BaMn4GeSe3 (Amm2); DFT (r2SCAN); energy of formation -0.88 eV per atom
LiGdCuI5 (P-1); DFT (r2SCAN); energy of formation -1.18 eV per atom
NaLi2P (P63/mmc); DFT (r2SCAN); energy of formation -0.59 eV per atom
LaYNiMnO6 (R3); DFT (r2SCAN); energy of formation -2.81 eV per atom
Li2Mn9O16 (P-4); r2SCAN+U; energy of formation -1.98 eV per atom
ZrPdSn (F-43m); r2SCAN+rVV10; energy of formation -0.87 eV per atom
RbCaSb (P4/nmm); r2SCAN+rVV10; energy of formation -0.99 eV per atom
Lu2SeF4 (P4/mbm); DFT (r2SCAN); energy of formation -3.80 eV per atom
Na3Ag3W2O6F6 (R-3); r2SCAN+rVV10; energy of formation -2.23 eV per atom
KLiCd2Bi2 (Amm2); DFT (r2SCAN); energy of formation -0.37 eV per atom
EuPt2 (Fd-3m); DFT (r2SCAN); energy of formation -1.06 eV per atom
LiV2O4 (Fd-3m); DFT (r2SCAN); energy of formation -2.61 eV per atom